Simulation summary

formula  symmetry  functional  result
MnV2O5  Cmcm  r2SCAN+U  mean phonon frequency ⟨ω⟩ for Mn atoms 217 cm-1; mean phonon frequency ⟨ω⟩ for V atoms 319 cm-1; mean phonon frequency ⟨ω⟩ for O atoms 428 cm-1
triclinic Ag$_2$CrF$_6$  P$\bar{1}$  r2SCAN+U  mean phonon frequency ⟨ω⟩ for Ag atoms 90 cm-1; mean phonon frequency ⟨ω⟩ for Cr atoms 359 cm-1; mean phonon frequency ⟨ω⟩ for F atoms 266 cm-1